| compound | system | theory | shortest N–Ru distance between the molecule and the surface (N in the molecule, Ru in the surface) [Å] | precursor Ru height above the top non-hydrogen atom of the undisturbed layer [Å] | net Bader charge of the adsorbed molecule [e] |
|---|---|---|---|---|---|
| bare Ru(0001) slab | (ethylcyclopentadienyl)(pyrrolyl)ruthenium adsorbed on a full inhibitor layer of bis(dimethylamino)dimethylsilane (bound by SiMe2(NMe2)2 → SiC6H17N2* + ½ H2; 1.9 per nm²), less one molecule per cell,, simulation cell cross-section 1.57 nm² | r²SCAN+rVV10 | 2.17 | -0.9 | -0.06 |